Simulation summary

Within GGA-PBE, a 2D slab of FeS is found to have a work function Φ of 4.8 eV.